Calculated properties

## amorphous InGaZnO4 (cooled at 3 K/ps), O atom (neighbours Ga at 1.83 Å (which has 4 O), Ga at 1.85 Å (4 O), Zn at 1.97 Å (4 O)), defect-free, quenched sample 3, 1 eV broadening, energy scale calibrated to ZnO's measured peak
r2SCAN with half a core hole results
remark: not checked against measurements; a learned potential made the glass
peak cross-section of the O K-edge absorption (1st of 3 peaks): 1.40 Mb
peak cross-section of the O K-edge absorption (2nd of 3 peaks): 1.11 Mb
peak cross-section of the O K-edge absorption (3rd of 3 peaks): 0.49 Mb